Computed values

HSE predicts that triclinic CuZn2WO6 (#1) has a high-frequency dielectric constant of 4.73, a refr. index of 2.18, an optical birefringence of 0.152, a sub-bandgap reflectance of 0.137 and an electronic contribution to the polarizability of 14.6 Å³ per formula unit.

HSE gives rhombohedral Bi3ScS6 (#148) a high-frequency dielectric constant of 8.96, a refr. index of 2.99, an optical birefringence of 0.174, a sub-bandgap reflectance of 0.249 and an electronic contribution to the polarizability of 45.2 Å³ per formula unit.

r²SCAN gives cubic Ag7PS6 (#198) a high-frequency dielectric constant of 7.25, an ε_ionic of 8.52, a refr. index of 2.69, an optical birefringence of 0.000, a sub-bandgap reflectance of 0.210 and an electronic contribution to the polarizability of 45.8 Å³ per formula unit.

r²SCAN and r²SCAN+rVV10 predicts that rhombohedral PtS2 (#166) has a high-frequency dielectric constant of 11.3, an ε_ionic of 0.87, a refr. index of 3.35, an optical birefringence of 1.230, a sub-bandgap reflectance of 0.292 and an electronic contribution to the polarizability of 11.0 Å³ per formula unit.

r²SCAN gives monoclinic AgPS2 (#15) a high-frequency dielectric constant of 6.57, an ε_ionic of 2.84, a refr. index of 2.56, an optical birefringence of 0.340, a sub-bandgap reflectance of 0.193 and an electronic contribution to the polarizability of 13.8 Å³ per formula unit.

r²SCAN predicts that orthorhombic Ca2ZnWN4 (#31) has a high-frequency dielectric constant of 5.24, an ε_ionic of 6.52, a refr. index of 2.29, an optical birefringence of 0.188, a sub-bandgap reflectance of 0.153 and an electronic contribution to the polarizability of 16.9 Å³ per formula unit.

r²SCAN predicts that β-RuP4 has a high-frequency dielectric constant of 15.4, an ε_ionic of 3.61, a refr. index of 3.92, an optical birefringence of 0.118, a sub-bandgap reflectance of 0.352 and an electronic contribution to the polarizability of 15.4 Å³ per formula unit.

r²SCAN gives tetragonal SnSb4O12 (#139) a high-frequency dielectric constant of 4.15, an ε_ionic of 7.79, a refr. index of 2.04, an optical birefringence of 0.090, a sub-bandgap reflectance of 0.117 and an electronic contribution to the polarizability of 26.5 Å³ per formula unit.

r²SCAN gives rhombohedral Rb2Sn2O3 (#166) a high-frequency dielectric constant of 4.44, an ε_ionic of 4.57, a refr. index of 2.11, an optical birefringence of 0.163, a sub-bandgap reflectance of 0.127 and an electronic contribution to the polarizability of 20.8 Å³ per formula unit.

HSE predicts that Na2WO2F4 (Pbcn) has a high-frequency dielectric constant of 2.20, a refr. index of 1.48, an optical birefringence of 0.036, a sub-bandgap reflectance of 0.038 and an electronic contribution to the polarizability of 8.47 Å³ per formula unit.

r²SCAN predicts that hexagonal NaNd3GeS7 (#173) has a high-frequency dielectric constant of 6.48, an ε_ionic of 8.94, a refr. index of 2.54, an optical birefringence of 0.031, a sub-bandgap reflectance of 0.190 and an electronic contribution to the polarizability of 41.3 Å³ per formula unit.

HSE predicts that trigonal Bi2In4S9 (#165) has a high-frequency dielectric constant of 8.71, a refr. index of 2.95, an optical birefringence of 0.051, a sub-bandgap reflectance of 0.244 and an electronic contribution to the polarizability of 62.0 Å³ per formula unit.